Task: estimate the rVV10 result for W2ZrS5Te (P3m1).
Answer: second-order elastic constant C33 53.34 GPa, second-order elastic constant C44 10.69 GPa and polycrystalline Poisson's ratio ν (Hill average) 0.279

Task: estimate the LDA result for ZrB2C (R-3m).
Answer: second-order elastic constant C33 384.3 GPa, second-order elastic constant C44 65.98 GPa, polycrystalline Poisson's ratio ν (Hill average) 0.265, longitudinal acoustic velocity (polycrystalline average) 8.570 km/s, S-wave velocity of the polycrystalline material 4.843 km/s and Debye temperature from elastic constants 753.4 K

Task: estimate the GGA-PBEsol result for BaRhPb3 (I4mm).
Answer: second-order elastic constant C33 86.10 GPa, second-order elastic constant C44 17.48 GPa, polycrystalline Poisson's ratio ν (Hill average) 0.332, longitudinal acoustic velocity (polycrystalline average) 2.967 km/s, S-wave velocity of the polycrystalline material 1.490 km/s and Debye temperature from elastic constants 163.1 K

Q: What does r²SCAN give for Ca4PSe2Cl (I4/mmm)?
A: The second-order elastic constant C33 is 80.59 GPa, the second-order elastic constant C44 is 26.84 GPa, the polycrystalline Poisson's ratio ν (Hill average) is 0.220, the longitudinal acoustic velocity (polycrystalline average) is 5.411 km/s, the S-wave velocity of the polycrystalline material is 3.243 km/s and the Debye temperature from elastic constants is 362.1 K.

Task: estimate the r²SCAN result for OsPd8 (I4/mmm).
Answer: second-order elastic constant C33 254.2 GPa, second-order elastic constant C44 92.44 GPa, polycrystalline Poisson's ratio ν (Hill average) 0.348, longitudinal acoustic velocity (polycrystalline average) 4.704 km/s, S-wave velocity of the polycrystalline material 2.272 km/s and Debye temperature from elastic constants 309.3 K

Task: estimate the r²SCAN result for HfAgSi2 (P4/nmm).
Answer: second-order elastic constant C33 169.8 GPa, second-order elastic constant C44 81.29 GPa, polycrystalline Poisson's ratio ν (Hill average) 0.256, longitudinal acoustic velocity (polycrystalline average) 5.182 km/s, S-wave velocity of the polycrystalline material 2.969 km/s and Debye temperature from elastic constants 384.8 K

Task: estimate the GGA-PBEsol result for Zr3Te (I-4).
Answer: second-order elastic constant C33 197.1 GPa, second-order elastic constant C44 38.26 GPa, polycrystalline Poisson's ratio ν (Hill average) 0.336, longitudinal acoustic velocity (polycrystalline average) 4.792 km/s, S-wave velocity of the polycrystalline material 2.384 km/s and Debye temperature from elastic constants 283.5 K

Task: estimate the LDA result for CsCaBi (P4/nmm) (at 3 GPa).
Answer: second-order elastic constant C33 50.68 GPa, second-order elastic constant C44 1.00 GPa, polycrystalline Poisson's ratio ν (Hill average) 0.415, longitudinal acoustic velocity (polycrystalline average) 2.683 km/s, S-wave velocity of the polycrystalline material 1.023 km/s and Debye temperature from elastic constants 103.7 K